The reaction O-H* + SiCl4 → O-SiCl3* + HCl (first ligand exchange) on hydroxylated wurtzite ZnO(0001), with 5.6 bridging OH per nm² (1.08 nm² cell) was studied in r²SCAN+rVV10 (remark: this method missed its lab check on barriers; other bonds change too; the polar slab has an unscreened field; the products lie above the transition state; the saddle covers only part of the step), where its overall barrier height including desorption, max(E_j − E_i) over all states i and later states j equals 1.40 eV.

The reaction O-WCl4* + H2O + H2O → O-WCl3(OH)* + HCl + H2O (co-reactant's ligand exchange; following O-H* + WCl5 → O-WCl4* + HCl; the grafted W is bonded to one O and one OH of the surface) on low-cristobalite SiO2(101) with 4.9 single silanol groups per square nanometre (in-plane supercell area 1.63 nm²) was studied in transition-state theory on RPBE//r²SCAN+rVV10 (remark: r2SCAN+rVV10 missed its lab check on barriers; a higher saddle may lie on the way; a lower path may exist; the products lie above the transition state; the saddle may be that of another motion), where its log₁₀ of the first-order rate constant for reaction from the adsorbed state, in s⁻¹, at 100 °C equals -1.0, its log₁₀ of the first-order rate constant for reaction from the adsorbed state, in s⁻¹, at 200 °C equals 2.4, its log₁₀ of the first-order rate constant for reaction from the adsorbed state, in s⁻¹, at 300 °C equals 4.7 and its log₁₀ of the first-order rate constant for reaction from the adsorbed state, in s⁻¹, at 400 °C equals 6.3.

nitrogen-doped γ-InSe, R3m, with N substituting for 3.12% of the Se atoms (5.3×10²⁰ /cm³) (layered bulk, periodic neutral impurities, site with 3 In neighbors in the layer's upper half (z), cell held at the host r2SCAN+rVV10 lattice, point group 3m at the dopant, SOC neglected) was studied in TASK on r²SCAN+rVV10 geometries (remark: not checked against measurements; another form is close in energy, and other methods may prefer it; its carriers are neither clearly free nor bound; the valence band edge is ill-defined), where its calculated band centre of the minority-spin N p impurity band in the band gap above the VBM equals 0.11 eV, its calculated minority-spin N p in-gap band minimum relative to the VBM equals 0.01 eV, its calculated top of the minority-spin N p impurity band in the band gap, measured from the valence band maximum equals 0.24 eV, its occupancy of the minority-spin in-gap N p level equals 3.0 % and its N projection of the minority-spin N p-like in-gap band equals 37 %.

a shorted FeCAP made of (001)-oriented Pca21 ZrO2 and W(110) electrodes (8 cation planes, body-centred cubic W strained to fit the film, ideally sharp interfaces, monodomain, P taken relative to cubic fluorite, top interface with 1/2 F added and 1/2 O removed per outermost cation, P toward the top interface) was studied in r²SCAN+rVV10 (remark: not checked against measurements), where its mid-film out-of-plane polarization as a fraction of the bulk value equals 98 %.

The Pd_Ti defect in rutile titanium dioxide (spin state with total moment 0 μB for defect charge 0 and 1 μB for defect charge -1) was studied in DD-r²SCAN (remark: depends on the cell's size; such values missed their lab check), where its classical (Franck-Condon) emission energy for radiative electron capture at charge 0 equals 0.71 eV and its vertical absorption energy for exciting an electron from the defect at charge -1 to the conduction band equals 2.57 eV.

A surface N atom (bonded to 3 Al, and to Si of the adsorbate; 0.2 Å above the adsorbate-free surface's top heavy atom) beside intact adsorbed SiH3(NMe2) on bare AlN(10-10) surface (surface coverage 1.08 nm⁻²) was studied in r²SCAN ΔSCF on r²SCAN+rVV10 geometries (remark: its lab check passed, but had no case like this; at best metastable, as a reacted form is lower), where its BE(N 1s) relative to E_vac of the surface prior to adsorption (single-line experimental calibration) equals 402.19 eV, its nitrogen 1s core-electron binding energy shift (ΔCEBE) from the same level in the substrate equals 1.09 eV, its initial-state term of ΔE_B(N 1s) relative to the substrate line equals 1.08 eV and its ΔBE_final(N 1s) vs. substrate peak equals 0.01 eV.

Within rev-vdW-DF2//r²SCAN+rVV10, the etch step (*Ge)2(*GeBr)GeBr + Cl(g) → (*Ge)2GeBrCl + *GeBr• (Cl• breaking the Ge-Ge dimer bond) on dimer-reconstructed Ge(100)-(2×1) surface with each dimer atom capped by one Br (1.28 nm² slab cell) (remark: r2SCAN+rVV10 missed its lab check on barriers; a barrierless path may exist; semilocal DFT tends to lower or remove radicals' barriers) is found to have a transition-state energy relative to the final state, E_TS − E_FS of -0.02 eV.

Hf on Zr's site next to N on O's site in monoclinic ZrO2 (P21/c) (charge +2, spin 1/2, on the O site with 3 Zr at a mean 2.09 Å, about C1 symmetry, nucleus: Zr with 7 O at 2.03 to 2.29 Å, 3.12 Å from the atom with the most spin) was studied in hybrid DFT (HSE06) (remark: the isotropic part is numerically unsure by about 3 MHz; the isotropic part lacks core polarization), where its ⁹¹Zr Fermi contact term A_iso equals -17.7 MHz.